In3Ga3NP4As (P1) by PBEsol -> energy of mixing from In6NP4As and Ga6NP4As in the R3 structure -10.13 meV/atom